Calculated properties

| Formula | Case | Theory | Remark | Binding energy for (Si_N–Oᵢ)¹⁻ formed from Si_N¹⁺ + Oᵢ²⁻ (energy cost of separating the pair) [eV] | Binding energy for (Si_N–Oᵢ)³⁻ formed from Si_N¹⁻ + Oᵢ²⁻ (energy cost of separating the pair) [eV] |
|---|---|---|---|---|---|
| β-Si₃N₄ | oxygen-silicon pair (Oᵢ–Si_N) | hybrid DFT (HSE06) | Si_N–O_i can rearrange into a lower defect; the host may rearrange around O_i(-2) | 3.25 | -0.01 |